Task: estimate the r2SCAN result for a neutral missing copper atom (VCu) in cubic CuZnBi in F-43m, No. 216 (24-atom supercell).
Answer: average DOS within approximately ±0.4 eV of the Fermi level 0.318 states/eV per atom

Q: What does MS1 give for monoclinic Y4AsPSe2 in P2/m, No. 10?
A: The average DOS within approximately ±0.4 eV of the Fermi level is 0.307 states/eV per atom.

Q: What does HSE06 give for scandium on the titanium site (ScTi) in tetragonal Zr2TiSi2 in P4/mbm, No. 127 (1 of 6 replaced)?
A: The average DOS within approximately ±0.4 eV of the Fermi level is 0.633 states/eV per atom.

Task: estimate the HISS result for Sb substituting for W in WAl12 in Im-3 (1 in 4).
Answer: average DOS within approximately ±0.4 eV of the Fermi level 0.251 states/eV per atom

Task: estimate the PBEsol result for monoclinic Pt5Al in C2/m, No. 12.
Answer: average DOS within approximately ±0.4 eV of the Fermi level 0.775 states/eV per atom

Q: What does HSE06 give for tetragonal La2CuZn4Al3 in P-4m2, No. 115?
A: The average DOS within approximately ±0.4 eV of the Fermi level is 0.402 states/eV per atom, the G_VRH is 42.83 GPa, the polycrystalline Young's modulus (Hill) is 107.5 GPa, the single-crystal elastic constant C11 is 133.3 GPa, the single-crystal elastic constant C12 is 29.19 GPa and the single-crystal elastic constant C13 is 55.92 GPa.

Task: estimate the mBEEF result for a neutral tungsten-on-aluminum antisite (WAl) (next to 6 Al and 6 Ti) in trigonal Ti3WAl2C2 in P3m1, No. 156 (32-atom supercell).
Answer: average DOS within approximately ±0.4 eV of the Fermi level 0.464 states/eV per atom

Task: estimate the PBEsol result for phosphorus on the tellurium site (PTe) in monoclinic PtSeTe in P2_1/m, No. 11 (with 12.5% phosphorus).
Answer: average DOS within approximately ±0.4 eV of the Fermi level 0.318 states/eV per atom

Q: What does HSE12s give for Hf substituting for Ca in CaTiNbIr2 in I-4m2 (1 in 5)?
A: The average DOS within approximately ±0.4 eV of the Fermi level is 0.515 states/eV per atom.

Q: What does vdW-DF2 give for rhombohedral Pd2AuSi4 in R-3m, No. 166?
A: The average DOS within approximately ±0.4 eV of the Fermi level is 0.322 states/eV per atom.

Q: What does PBEsol give for a neutral Ga vacancy (next to 6 Mg and 3 Sc) in MgScGa in P31m (27-atom cell)?
A: The average DOS within approximately ±0.4 eV of the Fermi level is 0.507 states/eV per atom.

Task: estimate the HSE06 result for Ru3PdAl4 in Pmmm.
Answer: average DOS within approximately ±0.4 eV of the Fermi level 0.270 states/eV per atom

Q: What does HISS give for a neutral Pt-on-Ag antisite in MgPtPdAg in Pmmm (32-atom cell)?
A: The average DOS within approximately ±0.4 eV of the Fermi level is 0.306 states/eV per atom.

Task: estimate the PBEsol result for monoclinic Mn2FeCoC4 in C2, No. 5.
Answer: average DOS within approximately ±0.4 eV of the Fermi level 0.590 states/eV per atom, spin polarization around the Fermi energy -39.88 % and maximum site-projected spin moment 0.664 Bohr magnetons

Task: estimate the HISS result for ScRh3B4 in P63/m.
Answer: average DOS within approximately ±0.4 eV of the Fermi level 0.122 states/eV per atom

Task: estimate the HSE12s result for monoclinic La2Pt2Ge3 in P2_1/m, No. 11.
Answer: average DOS within approximately ±0.4 eV of the Fermi level 0.300 states/eV per atom